DFT results

[r2SCAN+D3(BJ)-ATM] tin monoxide (SnO) [No. 19], (0 1 0) surface plane, thickness t = 10.9 Å: E_vac − E_VBM = 5.2 eV [measured: SnO (P4/nmm): ionisation energy 4.65 eV (film, p-type, measured in air, photoelectron spectroscopy in air)]
[r²SCAN] CsMnInCl6 [P312], (11-20) surface, 13.1 Å film: E_vac − E_VBM = 6.6 eV